First-principles data

With GGA-PBEsol, we obtain for NaAlO₂ (P4₁2₁2) a crystal density of 2.71 g/cm³. Experiment gives NaAlO2 (β, Pna21) a density of 2.74 g/cm³.